First-principles data

When BaIn5 [P6/mmm] is calculated with DFT-r2SCAN, the phonon resistivity ρ_ph perpendicular to c at T = 300 K is 32.13 uOhm cm, the phonon resistivity ρ_ph parallel to c at T = 300 K is 133.2 uOhm cm, the λ_ep is 1.163 and the electronic mean free path at T = 300 K is 3.601 nm.